Compound	Symmetry	Method	Remark	Computed bandgap energy [eV]
Li₂LaPrO₂Te₂	No. 99	hybrid DFT (HSE06)	4f levels left out	2.76